Calculated properties

Within r2SCAN, LaPd2Al10 in Fmmm, orthorhombic is found to have an optical absorption per unit volume of a small spherical particle in water between 400 and 700 nm of 10 μm²/μm³ and an optical absorption per unit volume of a small spherical particle in water between 700 and 1350 nm of 2.7 μm²/μm³.

CoCu in R-3m was studied in r2SCAN, where its optical absorption per unit volume of a small spherical particle in water between 400 and 700 nm equals 16 μm²/μm³ and its optical absorption per unit volume of a small spherical particle in water between 700 and 1350 nm equals 2.9 μm²/μm³.

Within r2SCAN, RhPd2Zn3 in P4/mmm, tetragonal is found to have an optical absorption per unit volume of a small spherical particle in water between 400 and 700 nm of 21 μm²/μm³ and an optical absorption per unit volume of a small spherical particle in water between 700 and 1350 nm of 5.6 μm²/μm³.

Sc6CoAl2 in P-62m, hexagonal was studied in r2SCAN, where its optical absorption per unit volume of a small spherical particle in water between 400 and 700 nm equals 19 μm²/μm³ and its optical absorption per unit volume of a small spherical particle in water between 700 and 1350 nm equals 6.0 μm²/μm³.

Within r2SCAN, BaCaAg4 in P6/mmm is found to have an optical absorption per unit volume of a small spherical particle in water between 400 and 700 nm of 34 μm²/μm³ and an optical absorption per unit volume of a small spherical particle in water between 700 and 1350 nm of 7.0 μm²/μm³.

ScHfAs2 in R-3m was studied in r2SCAN, where its optical absorption per unit volume of a small spherical particle in water between 400 and 700 nm equals 13 μm²/μm³ and its optical absorption per unit volume of a small spherical particle in water between 700 and 1350 nm equals 13 μm²/μm³.

Ti4Ge2CN in P-3m1, trigonal was studied in r2SCAN, where its optical absorption per unit volume of a small spherical particle in water between 400 and 700 nm equals 14 μm²/μm³ and its optical absorption per unit volume of a small spherical particle in water between 700 and 1350 nm equals 6.3 μm²/μm³.

Within r2SCAN, Sc3HfIr12 in P4/mmm, tetragonal is found to have an optical absorption per unit volume of a small spherical particle in water between 400 and 700 nm of 14 μm²/μm³ and an optical absorption per unit volume of a small spherical particle in water between 700 and 1350 nm of 3.4 μm²/μm³.

HfPd4Au3 in P4/mmm was studied in r2SCAN, where its optical absorption per unit volume of a small spherical particle in water between 400 and 700 nm equals 11 μm²/μm³ and its optical absorption per unit volume of a small spherical particle in water between 700 and 1350 nm equals 3.0 μm²/μm³.

Sc6NS2 in P21/c was studied in r2SCAN, where its optical absorption per unit volume of a small spherical particle in water between 400 and 700 nm equals 23 μm²/μm³ and its optical absorption per unit volume of a small spherical particle in water between 700 and 1350 nm equals 7.5 μm²/μm³.

Within r2SCAN, Sr2CuGa3Sn4 in P-4m2, tetragonal is found to have an optical absorption per unit volume of a small spherical particle in water between 400 and 700 nm of 12 μm²/μm³ and an optical absorption per unit volume of a small spherical particle in water between 700 and 1350 nm of 4.4 μm²/μm³.

Within r2SCAN, Hf2FeCo in P4/mmm is found to have an optical absorption per unit volume of a small spherical particle in water between 400 and 700 nm of 10 μm²/μm³ and an optical absorption per unit volume of a small spherical particle in water between 700 and 1350 nm of 7.0 μm²/μm³.

ScRuPtAl in Pmmm, orthorhombic was studied in r2SCAN, where its optical absorption per unit volume of a small spherical particle in water between 400 and 700 nm equals 15 μm²/μm³ and its optical absorption per unit volume of a small spherical particle in water between 700 and 1350 nm equals 4.1 μm²/μm³.

Zr4Sn in Imma, orthorhombic was studied in r2SCAN, where its optical absorption per unit volume of a small spherical particle in water between 400 and 700 nm equals 14 μm²/μm³ and its optical absorption per unit volume of a small spherical particle in water between 700 and 1350 nm equals 4.8 μm²/μm³.

Within r2SCAN, Pt2Ga2Bi in I4/mmm is found to have an optical absorption per unit volume of a small spherical particle in water between 400 and 700 nm of 16 μm²/μm³ and an optical absorption per unit volume of a small spherical particle in water between 700 and 1350 nm of 3.5 μm²/μm³.

Within r2SCAN, Zr8Pt3Ag in P4/mmm, tetragonal is found to have an optical absorption per unit volume of a small spherical particle in water between 400 and 700 nm of 13 μm²/μm³ and an optical absorption per unit volume of a small spherical particle in water between 700 and 1350 nm of 4.1 μm²/μm³.